DFT results

Crystal  Space group  Theory  Volume [Å³/atom]
Ni4Co2PtMnB8  Cm  MACE-MPA-0 (machine-learned potential)  8.3